Simulation summary

PBEsol ΔSCF on r2SCAN+rVV10 geometries predicts that a surface Ga atom (bonded to 3 O, and to C of the adsorbate; 0.1 Å above the adsorbate-free surface's top heavy atom) beside intact adsorbed acetylacetone (enol) on clean β-Ga2O3(010) surface (coverage = 0.73/nm2) (remark: its lab check passed, but had no case like this; the surface is metastable, as it has a lower form; its calibration, in a metal, may not carry over; at best metastable, as a reacted form is lower; a bond of the surface opens) has an EB(Ga 2p3/2) (adsorbate-free surface E_vac = 0, calibrated to one experimental line) of 1122.61 eV.